DFT results

Calculations on the gas-phase reaction GaCpMe2 → GaMe2 + Cp with PBE0-D3(BJ) yield a shortest Ga-C distance to the leaving ligand in the reactant of 2.177 Å, a longest Ga-C bond length to the leaving ligand in the reactant of 3.187 Å, a summed Wiberg-Mayer bond order to the departing ligand of 1.00, a Bader fragment charge of the leaving ligand before dissociation of -0.49 e and a vertical electronic dissociation energy (unrelaxed fragments) of 327 kJ mol⁻¹.